Calculated properties

crystal, symmetry, case, method, remark, result
"thermal ALD of Rh on Rh(100) from Rh(CH2CHCH2)3, then O3, then H2", -, "doses: 10 Pa for 2 s then 100 Pa for 10 s then 100 Pa for 10 s, with 5 s purges", a mean-field microkinetic model on rev-vdW-DF2 (worse than guessing on published processes), "this model missed its lab check; the precursor already loosens a ligand as it lands; the model has no sink for the precursor's carbon, so any that stays limits growth; no sign that the precursor is stable; saturation is unsure, as dense layers rebuild the surface; the precursor may go on decomposing, so the real window may end far lower; the film may be impure", T_max of the ALD window (temperature scan from 50 to 400 °C) 400 °C
wurtzite-structure Al0.75Sc0.25N containing 8.33 at.% zinc and 8.33 at.% hafnium relative to total cations, -, "0 GPa, one Al28Sc12Hf4Zn4N48 quasirandom supercell, spatially uniform +P to −P switching through P6_3/mmc", DFT (LDA), not checked against measurements, barrier height for polarization switching 43.7 meV per formula unit; energy difference between the reversed and initial states at fixed dopant positions 5.0 meV per formula unit; half of the polarisation reversal 2P_s along the c-axis 106.6 μC/cm²
Sn diffusion along the coincidence interface of Cu(111) with Ta-terminated trigonal Ta2N(0001), -, "lattices matched 13:9 by surface cells, in-plane rotation 13.9°, Ta2N lattice strained to fit by -1.2% and -1.2%", RPBE, the same calculation in r2SCAN missed its lab check; an idealized interface, "E_m of the Sn–vacancy complex on Cu sites, ∥ [-101] 1.10 eV; E_m of the Sn–vacancy complex on Cu sites, ∥ [1-21] 1.10 eV"
cubic intermetallic ScAl, Pm-3m, "Sb diffusion via vacancies, Sc-site substitutional–vacancy pair, vacancy also on the Sc site", DFT (r2SCAN), in the lowest pair an atom of Al has filled the Sc vacancy and left its own site empty, "QTAIM charge of Sb in the ground-state configuration -1.85 e; magnetic moment of the antimony atom in the minimum-energy configuration 0 Bohr magnetons; defect-induced volume change upon relaxation, lowest-energy state -9.6 Å3; shortest Sb-Al distance in the lowest-energy state 2.91 angstrom; shortest Sb-Sc distance in the lowest-energy state 2.91 angstrom"